Calculated properties

[DFT (PBEsol)] AgAl2Te4 (P-42m), neutral Ag vacancy, 28-atom cell, from the pure elements: ΔE_f = -0.2 eV
[HSE06 hybrid DFT] NiPS (Pca21), neutral Ni vacancy defect, 24-atom supercell, referenced to the pure elements (remark: doubtful: it includes the strain energy of another functional's geometry): ΔE_f = 2.1 eV
[rVV10] HfTaSSe3 (P3m1), neutral S vacancy, 24-atom cell, from the pure elements: ΔE_f = 2.9 eV
[HSE06 hybrid DFT] ordered Sn0.0625Si0.4375Ge0.5 (P3m1), neutral Sn antisite on the Si site (site 1 of 3), 32-atom supercell, referenced to the pure elements (remark: doubtful: it includes the strain energy of another functional's geometry): ΔE_f = 0.3 eV
[HSE06 hybrid DFT] Ba3CuIn (C2/m), neutral Ba vacancy defect (4-fold site), 30-atom supercell, referenced to the pure elements (remark: doubtful: it includes the strain energy of another functional's geometry): ΔE_f = 1.1 eV
[GAM] TaNb2WSe8 (Imm2), neutral W antisite on the Nb site, 24-atom supercell, referenced to the pure elements (remark: doubtful: it includes the strain energy of another functional's geometry): ΔE_f = 0.9 eV
[r2SCAN meta-GGA] tetragonal CsAgCl2, neutral Cu at an interstitial site, 32-atom supercell, referenced to the pure elements: ΔE_f = 3.1 eV
[r2SCAN meta-GGA] ZrTi5C6 (C2/m), neutral Ti vacancy defect (site 2 of 3), 36-atom supercell, referenced to the pure elements: ΔE_f = 9.1 eV
[HSE06 hybrid DFT] Y3Au2Ga (P4/mmm), neutral interstitial Y, 24-atom supercell, referenced to the pure elements (remark: doubtful: it includes the strain energy of another functional's geometry): ΔE_f = 4.3 eV
[HSE06 hybrid DFT] Pd3In2S2 (R-3m), neutral S vacancy, 28-atom cell, from the pure elements (remark: doubtful: it includes the strain energy of another functional's geometry): ΔE_f = 1.9 eV
[rVV10] LaCu2Bi2S2O4 (I4/mmm), neutral Cu antisite on the S site, 33-atom supercell, referenced to the pure elements: ΔE_f = 2.1 eV
[r2SCAN meta-GGA] Sn4AsSeS2 (P2/m), neutral As-on-Se antisite, 32-atom cell, from the pure elements: ΔE_f = 0.8 eV
[r2SCAN+rVV10] Ni3Sn7 (Im-3m), neutral Sn antisite on the Ni site, 40-atom host supercell, Sn-rich regime: ΔE_f = 1.7 eV
[rVV10] Ta2NbMoSe8 (P-6m2), neutral Se vacancy defect (site 2 of 4), 36-atom supercell, referenced to the pure elements: ΔE_f = 2.3 eV
[r2SCAN+D3(BJ)] La3Zn2Sn2 (Immm), neutral La vacancy defect (7-fold site), 35-atom supercell, referenced to the pure elements: ΔE_f = 3.0 eV
[r2SCAN meta-GGA] Mg3ZnSn2O8 (Imm2), neutral Zn-on-Sn antisite, 28-atom cell, from the pure elements: ΔE_f = 4.6 eV